First-principles data

Q: What does r2SCAN+rVV10 give for the band of the rock of CH3 bonded to C (mixed with the rock of CH2 bonded to C and N; the lower in wavenumber of 2 such; 2 modes per cell) at the reacting site after the step Hf(NEtMe)4 → Hf(NEtMe)3* + NEtMe* on bare α-quartz SiO2(0001), closed by siloxane bridges (1.4 nm² cell) (remark: such values missed their lab check in r2SCAN+rVV10; the product may have lower forms)?
A: The harmonic wavenumber of the band's lowest mode is 794 cm-1 and the harmonic wavenumber of the band's highest mode is 800 cm-1.